Calculated properties

Be2NF (space group R-3m) by HSE06 hybrid DFT -> computed bandgap energy 6.37 eV
MgB2O4 (space group C2) by r2SCAN0 -> computed bandgap energy 10.23 eV